DFT results

fluorine–zirconium neutral-atom pair in isolation, lowest-energy spin-unrestricted solution found by scalar-relativistic r2SCAN -> S² expectation value at an internuclear distance of 0.15 Å 0.75, S² expectation value at an internuclear distance of 0.2 Å 0.75, S² expectation value at an internuclear distance of 0.25 Å 0.75, S² expectation value at an internuclear distance of 0.3 Å 0.75, S² expectation value at an internuclear distance of 0.35 Å 0.75, S² expectation value at an internuclear distance of 0.4 Å 0.75
Mn impurity at the bcc-Mo Σ19(116)[11̄0] STGB, replacing Mo at the most open boundary site, coverage of one solute atom per 0.61 nm² by r2SCAN meta-GGA (remark: this method missed its lab check) -> impurity segregation energy with respect to the substitutional position in bulk Mo (negative = attractive) -0.33 eV
SiH₂Cl₂ on p(2×1)-O/W(110), 0.5 ML O in threefold hollows, coverage 0.88 per nm², reacted: split into SiH2Cl (on W) and Cl (on W), 1 Si-Cl bond opened by rev-vdW-DF2 (remark: not checked against measurements; other products may be lower) -> reactive adsorption energy relative to the gas-phase molecule (negative = exothermic) -1.49 eV
amorphous mixed oxide of indium, gallium and zinc in the atomic proportions 2:2:1, In atom (bonded to 5 O at 2.06 to 2.23 Å), no defects, quench #4 by HSE06 on r2SCAN geometries (remark: such values missed their lab check, which had only other elements; a learned potential made the glass; the sign means little, as η is near 1) -> QCC C_Q for In-115 -162 MHz
L12 Pt₃In in #221, relaxed using the r2SCAN functional by LAK -> ballistic conductance per unit area across the (001) plane 0.767 ×10¹⁵ S/m², ballistic conductance per unit area across the (110) plane 0.757 ×10¹⁵ S/m², ballistic conductance per unit area across the (111) plane 0.769 ×10¹⁵ S/m²
the reaction CH3N(C)CH2CNCH* → CH3N(C)CH2CNC* + H* on Ni(111) by rev-vdW-DF2 -> C-H separation at the saddle point for the dissociating bond 1.70 Å, magnitude of the imaginary vibrational wavenumber at the saddle point, slab kept rigid 729 cm-1, net Bader charge of the adsorbate at the transition state -0.88 e, ZPE correction to the forward barrier -0.12 eV
neutral complex [WOCl₂(OH)(H₂O)₂] in water, distorted octahedron, spin multiplicity 2 by ωB97M-V/SMD//B3LYP-D4 with no outer waters -> energy of the highest occupied molecular orbital -8.413 eV, energy of the lowest unoccupied molecular orbital (which may be diffuse) -0.200 eV, solvation energy from a continuum solvent model -140.2 kJ mol⁻¹, dipole moment μ 13.52 D
TiN(001)/monoclinic ZrO₂(010)/TiN(001) capacitor with excess oxygen (5.5 atoms/nm²), added Cl atom (bonded to 1 Ti at 2.39 Å and 2 Zr at 2.47 to 2.70 Å; 2.1 Å into the monoclinic ZrO2(010) from the electrode's outer plane) at Cl on O's site (2.1 Å into the monoclinic ZrO2(010) from the electrode's outer plane) in a stack by r2SCAN ΔSCF (remark: atoms' shifts narrowly missed their lab check; one small model of the interface; the oxide's binding energies are probably too high) -> chlorine 2p3/2 photoelectron binding energy Eb below the Fermi level, calibrated to one experimental reference line 199.27 eV